Computed values

formula  symmetry  case  theory  remark  top zone-centre optical mode [cm-1]
Rb4CsH5  No. 166  -  r²SCAN  without LO-TO splitting  745
RuPt2Al4  No. 166  +1% uniaxial strain along [0001]  r²SCAN  without LO-TO splitting  352
TlZnRhI6  No. 149  -  HSE06  without LO-TO splitting  209
YZn  No. 63  -  HSE06  without LO-TO splitting  181
Cd4SSeTe2  Pmm2  -  rVV10  without LO-TO splitting  216
Ba2Au3Ge  No. 25  -  HSE06  without LO-TO splitting  191
Sr2MnO3  No. 71  -  PBEsol  without LO-TO splitting  538
Au2N2C2SO  No. 6  +3% biaxial strain in the (001) plane, other dimensions held  r²SCAN+D3(BJ)  without LO-TO splitting  2262
NaBiS2  No. 166  -  PBEsol  without LO-TO splitting  330
CoGe2  No. 64  +0.75% biaxial strain in the (001) plane  PET-OMat-S (machine-learned potential)  without LO-TO splitting  268
MgCdRh2N2  No. 123  -  PET-OMAD-S (machine-learned potential)  without LO-TO splitting  706
Hf2ZrGa3  Cmmm  -  r²SCAN  without LO-TO splitting  222